DFT results

LaY2Ga (P4/mmm) by GGA-PBEsol -> resistivity times mean free path, ρλ (mean over directions) 14.30 10⁻¹⁶ Ω m², resistivity times mean free path, ρλ (in the basal plane) 13.25 10⁻¹⁶ Ω m², resistivity times mean free path, ρλ (along c) 17.00 10⁻¹⁶ Ω m², Poisson's ratio (Hill average) 0.224, longitudinal speed of sound in a polycrystal 3.730 km/s, transverse speed of sound in a polycrystal 2.225 km/s
tetragonal MgCuZn$_2$ (I4/mmm) by GGA-PBEsol -> resistivity times mean free path, ρλ (mean over directions) 10.11 10⁻¹⁶ Ω m², resistivity times mean free path, ρλ (in the basal plane) 9.476 10⁻¹⁶ Ω m², resistivity times mean free path, ρλ (along c) 11.67 10⁻¹⁶ Ω m², Poisson's ratio (Hill average) 0.365, longitudinal speed of sound in a polycrystal 4.338 km/s, transverse speed of sound in a polycrystal 1.998 km/s